Calculated properties

According to PBE0-D3(BJ), the gas-phase reaction Nb(OEt)5 + SiH4 → NbH(OEt)4 + SiH3(OEt) (remark: not checked against measurements) has a reaction enthalpy at 298 K of 39.8 kJ/mol and a reaction entropy at 298 K and 1 bar of 40 J/(mol K).

According to ωB97M(2)//PBE0-D3(BJ), the gas-phase reaction Zr(iBu)Cl3 → ZrHCl3 + Me2C=CH2 (remark: not checked against measurements) has a reaction enthalpy at 298 K of 128.9 kJ/mol.

At the PBE0-D3(BJ) level, the gas-phase reaction Al(C2H5)2I → Al(C2H5)(CH2)I + CH3 (remark: not checked against measurements) shows a reaction enthalpy at 298 K of 341.1 kJ/mol and a reaction entropy at 298 K and 1 bar of 171 J/(mol K).

At the CCSD(T)//PBE0-D3(BJ) level, the gas-phase reaction Ta(CH3)3Cl2 → Ta(CH2)(CH3)Cl2 + CH4 (remark: not checked against measurements) shows a reaction enthalpy at 298 K of 47.9 kJ/mol.

According to rev-vdW-DF2//PBE0-D3(BJ), the gas-phase reaction Sc(Me-amd)Cp2 → Sc(CH3NC(CH2)NCH3)Cp + CpH (Me-amd: N,N'-dimethylacetamidinate) (remark: not checked against measurements) has a reaction enthalpy at 298 K of 281.5 kJ/mol.

According to PBE0-D3(BJ), the gas-phase reaction Ti(nPr)(OMe)3 → TiH(OMe)3 + propene (remark: not checked against measurements) has a reaction enthalpy at 298 K of 124.2 kJ/mol and a reaction entropy at 298 K and 1 bar of 162 J/(mol K).

According to ωB97M(2)//PBE0-D3(BJ), the gas-phase reaction BiI3 + H2O → BiI2(OH) + HI (remark: not checked against measurements) has a reaction enthalpy at 298 K of 95.4 kJ/mol.

At the PBE0-D3(BJ) level, the gas-phase reaction TiCl3(NHMe) → TiHCl3 + HN=CH2 (remark: not checked against measurements) shows a reaction enthalpy at 298 K of 251.0 kJ/mol and a reaction entropy at 298 K and 1 bar of 152 J/(mol K).

At the rev-vdW-DF2//PBE0-D3(BJ) level, the gas-phase reaction Co(iPr-amd)2 → CoH(iPr-amd) + CH3CH(CH3)NC(CH3)NC(CH3)CH3 (iPr-amd: N,N'-diisopropylacetamidinate) (remark: not checked against measurements) shows a reaction enthalpy at 298 K of 226.2 kJ/mol.

According to PBE0-D3(BJ), the gas-phase reaction Zn(OEt)2 + H2O → Zn(OH)(OEt) + EtOH (remark: not checked against measurements) has a reaction enthalpy at 298 K of -1.5 kJ/mol and a reaction entropy at 298 K and 1 bar of 29 J/(mol K).

According to r2SCAN+rVV10//PBE0-D3(BJ), the gas-phase reaction Al(C2H5)2(dmap) → Al(C2H5)2 + dmap (dmap: 1-dimethylamino-2-propoxide) (remark: not checked against measurements) has a reaction enthalpy at 298 K of 531.8 kJ/mol.

At the ωB97M-V//ωB97X-D3(BJ) level, the gas-phase conversion of IrCl(CO)3 to Ir(SiH3)(CO)3 via silylation by Si2H6 with release of SiH3Cl (remark: not checked against measurements) shows a reaction enthalpy at 298 K of -59.4 kJ/mol, a Gibbs energy of reaction at 100 °C and 1 bar of -62.2 kJ/mol, a Gibbs energy of reaction at 200 °C and 1 bar of -62.4 kJ/mol, a Gibbs energy of reaction at 300 °C and 1 bar of -62.4 kJ/mol and a Gibbs energy of reaction at 400 °C and 1 bar of -62.4 kJ/mol.

According to PBE0-D3(BJ), the gas-phase reaction Ir(cod)Cp → IrCp + cod (cod: 1,5-cyclooctadiene) (remark: not checked against measurements) has a reaction enthalpy at 298 K of 501.3 kJ/mol and a reaction entropy at 298 K and 1 bar of 215 J/(mol K).

According to ωB97M-V//PBE0-D3(BJ), the gas-phase reaction ZnH(OMe) → ZnH2 + HCHO (remark: not checked against measurements) has a reaction enthalpy at 298 K of 122.5 kJ/mol, a Gibbs energy of reaction at 298 K and 1 bar of 86 kJ/mol, a Gibbs energy of reaction at 500 K and 1 bar of 60 kJ/mol and a Gibbs energy of reaction at 700 K and 1 bar of 34 kJ/mol.

According to rev-vdW-DF2//PBE0-D3(BJ), the gas-phase reaction Hdmap → CH3NCH2CH(CH3)OH + CH3 (Hdmap: 1-dimethylamino-2-propanol) (remark: not checked against measurements) has a reaction enthalpy at 298 K of 319.7 kJ/mol.

At the PBE0-D3(BJ)//ωB97X-D3(BJ) level, the gas-phase oxidative addition Rh(C2H4)(acac) + Si2H6 → Rh(C2H4)(SiH3)2(acac) (acac: acetylacetonate) (remark: the same calculation in ωB97M-V missed its lab check on transition metals' reaction enthalpies; the bond is only partly broken in the product) shows a reaction enthalpy at 298 K of -189.0 kJ/mol.